1. Si(CH3)2* → SiCH3* + CH3* on W(110): harmonic transition-state theory on optB88-vdW//rev-vdW-DF2 (remark: the same calculation in rev-vdW-DF2 missed its lab check on barriers) log10 k$_{fwd}$ (s⁻¹) at 200 °C 11.1, log10 k$_{fwd}$ (s⁻¹) at 300 °C 11.4, log10 k$_{fwd}$ (s⁻¹) at 400 °C 11.6, log10 of the reverse rate constant in s⁻¹ at 300 °C, per site at unit coverages 2.9
2. the reaction Ru(cymene)(chd)* → Ru(cyclo[C(CH(CH2)(CH3))CHCHC(CH3)CHCH])(chd)* + H* on Ru(10-15), chd: 1,3-cyclohexadiene, cymene: p-cymene: harmonic transition-state theory on RPBE//rev-vdW-DF2 log10 k$_{fwd}$ (s⁻¹) at 200 °C 3.0, log10 k$_{fwd}$ (s⁻¹) at 300 °C 4.6, log10 k$_{fwd}$ (s⁻¹) at 400 °C 5.8, log10 of the reverse rate constant in s⁻¹ at 300 °C, per site at unit coverages 6.6, log10 of the probability of reaction per surface impingement from the gas at 300 °C 0.0
3. the reaction CH3C(CH2)CH2* → CH3C(CH)CH2* + H* on Mo(110): harmonic transition-state theory on rev-vdW-DF2 (remark: this method missed its lab check on barriers) log10 k$_{fwd}$ (s⁻¹) at 200 °C 9.1, log10 k$_{fwd}$ (s⁻¹) at 300 °C 9.9, log10 k$_{fwd}$ (s⁻¹) at 400 °C 10.5, log10 of the reverse rate constant in s⁻¹ at 300 °C, per site at unit coverages 5.8
4. the reaction AlCl4* → AlCl3* + Cl* on Al-terminated θ-CuAl2(001): harmonic transition-state theory on optB88-vdW//rev-vdW-DF2 (remark: the same calculation in rev-vdW-DF2 missed its lab check on barriers) log10 k$_{fwd}$ (s⁻¹) at 200 °C 10.5, log10 k$_{fwd}$ (s⁻¹) at 300 °C 10.9, log10 k$_{fwd}$ (s⁻¹) at 400 °C 11.2, log10 of the reverse rate constant in s⁻¹ at 300 °C, per site at unit coverages 9.4
5. scission of AlH(CH$_3$)$_2$Br* into Al(CH$_3$)$_2$Br* and H* on γ-TiAl(110) terminated by Al: harmonic transition-state theory on optB88-vdW//rev-vdW-DF2 (remark: the same calculation in rev-vdW-DF2 missed its lab check on barriers; a bond is so stretched that an adsorbate may be little more than its pieces; the saddle has no imaginary mode on a rigid slab) log10 k$_{fwd}$ (s⁻¹) at 200 °C 12.2, log10 k$_{fwd}$ (s⁻¹) at 300 °C 12.2, log10 k$_{fwd}$ (s⁻¹) at 400 °C 12.2
6. reaction Ir(cod)(Cp)* → Ir(Cp)* + cod* on Ir(211), cod: 1,5-cyclooctadiene: harmonic transition-state theory on r2SCAN+rVV10//rev-vdW-DF2 (remark: the same calculation in rev-vdW-DF2 missed its lab check on barriers; a lower path, on which other bonds change too, may exist; only an estimate, as no saddle converged) log10 k$_{fwd}$ (s⁻¹) at 200 °C -28.4, log10 k$_{fwd}$ (s⁻¹) at 300 °C -20.8, log10 k$_{fwd}$ (s⁻¹) at 400 °C -15.5, log10 of the reverse rate constant in s⁻¹ at 300 °C, per site at unit coverages -54.9, log10 of the probability of reaction per surface impingement from the gas at 300 °C -16.5
7. reaction Mo(CH3C(CH2)(CH3)N)((CH3)3CN)* → Mo((CH3)3CN)* + CH3C(CH2)(CH3)N* on Si-terminated Mo3Si(110): harmonic transition-state theory on rev-vdW-DF2 (remark: this method missed its lab check on barriers) log10 k$_{fwd}$ (s⁻¹) at 200 °C 3.1, log10 k$_{fwd}$ (s⁻¹) at 300 °C 4.9, log10 k$_{fwd}$ (s⁻¹) at 400 °C 6.2, log10 of the reverse rate constant in s⁻¹ at 300 °C, per site at unit coverages 5.6
8. CH$_3$CH(CH$_3$)NH$_2$* → CH$_3$CH(CH$_3$)NH* + H* on the Si-terminated CoSi$_2$(111) surface: harmonic transition-state theory on optB88-vdW//rev-vdW-DF2 (remark: the same calculation in rev-vdW-DF2 missed its lab check on barriers) log10 k$_{fwd}$ (s⁻¹) at 200 °C 5.1, log10 k$_{fwd}$ (s⁻¹) at 300 °C 6.5, log10 k$_{fwd}$ (s⁻¹) at 400 °C 7.5, log10 of the reverse rate constant in s⁻¹ at 300 °C, per site at unit coverages 3.7, log10 of the probability of reaction per surface impingement from the gas at 300 °C -0.4
9. the reaction SiF3CH3* → SiF2CH3* + F* on Si-terminated tetragonal WSi2(112): harmonic transition-state theory on RPBE//rev-vdW-DF2 (remark: the reactant is unbound in this method, so this means little) log10 k$_{fwd}$ (s⁻¹) at 200 °C -1.5, log10 k$_{fwd}$ (s⁻¹) at 300 °C 0.9, log10 k$_{fwd}$ (s⁻¹) at 400 °C 2.5
10. dissociation of adsorbed CHNH into adsorbed CH and NH on Si-terminated hexagonal MoSi$_2$(10$\bar{1}$1): harmonic transition-state theory on r2SCAN+rVV10//rev-vdW-DF2 (remark: the same calculation in rev-vdW-DF2 missed its lab check on barriers; the barrier may be too low, as DFT didn't follow the whole path) log10 k$_{fwd}$ (s⁻¹) at 200 °C 1.3, log10 k$_{fwd}$ (s⁻¹) at 300 °C 3.5, log10 k$_{fwd}$ (s⁻¹) at 400 °C 5.0, log10 of the reverse rate constant in s⁻¹ at 300 °C, per site at unit coverages -1.3
11. reaction Ir(Me-amd)(CO)2* → Ir(CO)2* + Me-amd* on Si-terminated IrSi(011) (axes b < a < c), Me-amd: N,N'-dimethylacetamidinate: harmonic transition-state theory on optB88-vdW//rev-vdW-DF2 (remark: the same calculation in rev-vdW-DF2 missed its lab check on barriers) log10 k$_{fwd}$ (s⁻¹) at 200 °C 10.3, log10 k$_{fwd}$ (s⁻¹) at 300 °C 10.7, log10 k$_{fwd}$ (s⁻¹) at 400 °C 11.0, log10 of the reverse rate constant in s⁻¹ at 300 °C, per site at unit coverages 1.5, log10 of the probability of reaction per surface impingement from the gas at 300 °C 0.0
12. the reaction BO* → B* + O* on Si-terminated NbSi2(10-12): harmonic transition-state theory on rev-vdW-DF2 (remark: this method missed its lab check on barriers) log10 k$_{fwd}$ (s⁻¹) at 200 °C 5.7, log10 k$_{fwd}$ (s⁻¹) at 300 °C 6.9, log10 k$_{fwd}$ (s⁻¹) at 400 °C 7.8